We ran r²SCAN on La2RuCu3Ga4 (P-4m2) and found that its average net Bader charge per La atom is 1.53 e, its average net Bader charge per Ru atom is -0.77 e, its average net Bader charge per Cu atom is -0.53 e and its average net Bader charge per Ga atom is -0.18 e.